Formula; Space group; Case; Method; Remark; Result
H3O⁺-assisted cleavage of the Si–N bond by HF in water for the Si(NH2)3-NHSi(CH3)3 cluster model of SiCN; -; 3 more waters included explicitly, 1 mol dm⁻³ etchant with its components already associated, proceeds associatively; ωB97M-V/SMD//B3LYP-D4; this method missed its lab check; product-complex free energy at 25 °C, referenced to the free reactants -198.9 kJ mol⁻¹
β-Ga2O3; C2/m; Li on Ga's site, on the Ga site with 4 O neighbours at a mean 1.84 Å, net spin 2 μB at charge 0 and 1 μB at charge -1; HSE06 + one-dimensional multiphonon theory; "the carrier changes its orbital on the way; the host also self-traps holes; from an extrapolated curve; near or past the s-wave limit, so it only shows fast capture; such values missed their lab check badly, and real capture can be far faster"; "hole capture cross-section σp at 300 K via direct multiphonon emission, defect charge q = -1 before capture 6e-14 cm²; hole capture cross-section σp at 150 K via direct multiphonon emission, defect charge q = -1 before capture 1.2e-13 cm²; hole capture cross-section σp at 450 K via direct multiphonon emission, defect charge q = -1 before capture 3.9e-14 cm²; hole trapping coefficient at 300 K via direct multiphonon emission, trap charge state -1 prior to capture 3.6e-07 cm³/s; apparent activation energy Eσ for hole capture at charge -1, from the cross-section near 300 K -0.03 eV"